Calculated properties

Within DFT-r2SCAN, C substituting for N (site 3 of 6) in Zr4TiCrN6 (space group P3m1) (1 in 24) is found to have an average DOS within approximately ±0.4 eV of the Fermi level of 0.299 states/eV per atom, a spin polarization near EF of -10.82 %, a total spin moment ms of the cell of 8.824 μ_B and a maximum site-projected spin moment of 2.372 μ_B.

Measurements on TlF3 (Pnma) find a formation enthalpy of -573.2 kJ/mol, or -1.485 eV/atom (298 K). TlF3 (space group Pnma) was studied in PET-MAD-S 1.6 (machine-learned potential), where its E_form equals -2.0 eV/atom.

Within DFT (LDA), YNi4Sb2 (space group P4_2/mnm) (remark: doubtful: it includes the strain energy of another functional's geometry) is found to have an E_form of -0.5 eV/atom.

Within DFT (LDA), a neutral Al vacancy in RuCo2NiAl4 (space group P4/mmm) (32-atom cell, from the pure elements) (remark: doubtful: it includes the strain energy of another functional's geometry) is found to have a defect formation enthalpy ΔHf of 3.9 eV.

A rhenium atom occupying a palladium lattice site in L12 FePd3 (space group Pm-3m) (1/24 substitution) was studied in optPBE-vdW (remark: doubtful: it includes the strain energy of another functional's geometry), where its energy of substitution equals 1.1 eV.

Within DFT-r2SCAN, a nitrogen atom occupying a sulfur lattice site (site 6 of 7) in MgZn7S7Se (space group P3m1) (1/21 substitution) is found to have an energy of substitution of 3.7 eV.

A neutral vacancy on the palladium sublattice (site 2 of 4) in Y2TiPd9 (space group P4/mmm) (supercell of 24 atoms) was studied in DFT-r2SCAN, where its avg. 1NN radial relaxation around the defect (+ outward, − inward) equals -0.015 Å and its maximum atomic displacement in the host lattice equals 0.079 Å.

Within DFT-r2SCAN, the (001) surface of Cu4MnSe4 (space group I-42m) (film thickness 16.7 Å) is found to have an average nearest-neighbour interatomic distance of 2.386 Å, a vertical distance between the film's topmost and bottommost nuclei of 16.20 Å and a separation of the closest pair of atoms of 2.276 Å.

Within vdW-DF2, the (11-20) surface of Cd2ZnS2Te (space group P3m1) (6.2 Å film) (remark: doubtful: it includes the strain energy of another functional's geometry) is found to have a surface energy of 0.2 J/m2.

Ti4VFe5 (space group P4/mmm) was studied in PET-OMat-S (machine-learned potential), where its isotropic shear modulus μ (Hill approximation) equals 85.13 GPa, its VRH-averaged elastic modulus E equals 221.4 GPa, its stiffness matrix element C11 equals 315.0 GPa, its stiffness matrix element C12 equals 124.4 GPa, its stiffness matrix element C13 equals 116.5 GPa and its stiffness matrix element C33 equals 317.7 GPa.

Within PET-OMAD-S (machine-learned potential), a neutral vacancy on the gallium sublattice (next to 2 As and 2 N) in Ga2NAs (space group Cm) (pure-element reservoirs, 32-atom supercell) is found to have a defect formation enthalpy ΔHf of 1.1 eV.

A sheet of VCl3 (space group R-3) (2 layers) was studied in vdW-DF2, where its vacuum work function equals 6.1 eV.

The (001) surface of YNiZn3 (space group P21/m) (13.0 Å film) was studied in DFT-r2SCAN, where its calculated bandgap equals 0.0 eV.

A (110) film of TiMnRhGe (about 13 Å thick, with Pb for the outermost Ge) was studied in GAM (remark: doubtful), where its vacuum work function equals 3.9 eV.

HgZn2SeTe2 (space group Pm) was studied in DFT-PBEsol, where its E_form equals -0.3 eV/atom.

The (100) surface of CdZn4S3Te2 (space group Imm2) (8.1 Å film) was studied in DFT-HSE06, where its calculated bandgap equals 2.4 eV.